- zinc-blende AlAs (F-43m), (110) surface, 12.2 Å film: r²SCAN+rVV10 electron affinity χ 4.31 eV [experimental value: AlAs (F-43m): electron affinity = 3.5 eV (300 K)]
- InAlP2 (indium aluminum phosphide) (P-4m2), (100) face, film thickness 14.0 Å: PBEsol electron affinity χ 4.47 eV